hydroxylated (0001) surface of α-Al2O3 with a bridging OH density of 15.3 nm⁻², O atom (in C10H14IrO4; bonded to C and Ir; O-C 1.28 Å, O-Ir 1.99 Å; one of 2 alike) of the adsorbed product of the step O-H* + Ir(acac)3 → O-Ir(acac)2* + Hacac, coverage 0.73 × 10¹⁴ cm⁻² / r²SCAN ΔSCF on r²SCAN+rVV10 geometries (remark: not checked against measurements; the product may have lower forms) / core-level O 1s binding-energy shift (relative to O bonded to C and Ir in gaseous Ir(acac)3) -0.75 eV / initial-state part of the O 1s shift (relative to O bonded to C and Ir in gaseous Ir(acac)3) -0.04 eV
gallium zinc oxide (amorphous, 1 Ga per 5 Zn), Zn atom (bonded to 3 O and 1 H; to 4 O without the defect; 1.66 Å from the defect) at an O vacancy holding one H (charge -1; as H on metal; the missing O was bonded to 5 Zn; nearest metals Zn at 2.0 Å, Zn at 2.0 Å, Zn at 2.2 Å, Zn at 2.4 Å and Zn at 2.5 Å) / LAK on r²SCAN geometries (remark: such values missed their lab check; a learned potential made the glass; it may ionize in a larger cell; metals trap two of the electrons, and in HSE06 such forms are almost never as stable as charge +1) / quadrupole coupling C_Q of ⁶⁷Zn 17.0 MHz
In-Ga-Zn oxide (amorphous, 1:1:2 metal atomic ratio), O atom (bonded to 3 In and 1 Zn; to 3 In without the defect; 3.35 Å from the defect) at interstitial H (charge -1; as a hydroxyl; nearest metals Zn at 2.5 Å, Zn at 2.6 Å, Ga at 2.7 Å, In at 2.9 Å and Zn at 3.0 Å) / r2SCAN (remark: not checked against measurements; a learned potential made the glass; metals trap two of the electrons, and in HSE06 such forms are almost never as stable as charge +1; includes a lasting rearrangement of the glass; without the cell's charged background, about 0.2 eV higher per unit of positive charge; with the core hole its sign may differ) / initial-state O 1s binding-energy shift (relative to its element's mean in the defect-free film) 0.19 eV / initial-state O 1s binding-energy shift (relative to the same atom without the defect) 0.56 eV
ionization of [Ti(C2H4NO2)2(OH)2] in water to its conjugate base [TiO(C2H4NO2)2(OH)]⁻ and H⁺, ligand, in any protonation state: glycinate / r²SCAN-D4/SMD//B3LYP-D4 with 12 explicit outer waters (remark: the same calculation in ωB97M-V/SMD missed its lab check; the method's mean absolute error on like measurements is 2.6 log units) / pKa at 25 °C 3.0
the reaction CNH2* → CNH* + H* on Al/Cu-terminated η2-CuAl(001) (axes b < c < a) / RPBE//rev-vdW-DF2 (remark: not checked against measurements) / reaction energy (each species adsorbed separately) 0.07 eV
decomposition of surface-bound MoOF4 to surface-bound MoOF3 and F on Mo(110) with 10.7 coadsorbed Si atoms per nm², slab cell with a surface area of 1.12 nm² / optB88-vdW//rev-vdW-DF2 (remark: the same calculation in rev-vdW-DF2 missed its lab check on clean surfaces' barriers) / activation barrier from the adsorbed reactant 0.08 eV / energy of the transition state relative to the gas-phase reactant -0.89 eV
clean InP(110), band of the antisymmetric C-H stretch of CH3 bonded to N (the lower in wavenumber of 2 such; one mode per cell) at the reacting site after the step SiMe3(NMe2) → SiMe3* + NMe2*, 1.5 nm² per periodic cell / PBEsol (remark: the product may have lower forms) / harmonic wavenumber 2860 cm-1
reaction Ni(EtCp)2(g) + 14 NH3(g) → Ni(s) + 14 HCN(g) + 23 H2(g) / ωB97M(2) with measured sublimation enthalpies (remark: the same calculation in ωB97M-V missed its lab check) / reaction enthalpy at 298 K 25.09 eV